{"formula": "rhombohedral MnNi2Al4", "sg": "R-3m", "xc": "PET-OMat-S (machine-learned potential)", "remark": "without LO-TO splitting", "maximum zone-center phonon frequency (no LO-TO splitting) [cm^-1]": 359}
{"formula": "cubic yttrium hexaboride", "sg": "Pm-3m", "case": "uniaxial strain ε = +3% along [111]", "xc": "sX-LDA", "calculated energy band gap [eV]": 0.00}